Calculated properties

| Compound | Symmetry | System | Theory | Result |
|---|---|---|---|---|
| yttrium gold germanide YAuGe | P6₃mc, No. 186 | - | DFT (r2SCAN) | volume 22.0 Å³/atom |
| CdTiO₃ (cadmium titanium oxide) | R3c, No. 161 | gap: HSE06, wavelength: 589, thickness: 500 | r2SCAN with independent particles and HSE06's gap, where absorption reaches 1 per μm | photon energy at which absorption reaches 1 per μm 4.15 eV |
| Mn2CuAlSi3 | I4mm | - | DFT (r2SCAN) | formation energy -0.20 eV/atom |
| Rh₂I₅Cl | Cc, No. 9 | - | r2SCAN+rVV10 | formation energy -0.44 eV/atom |